DFT results

| compound | symmetry | functional | valence-band separation Ev1 − Ev2 [eV] |
|---|---|---|---|
| CdK2Te2 | Ibam | r²SCAN+rVV10 | 0.00 |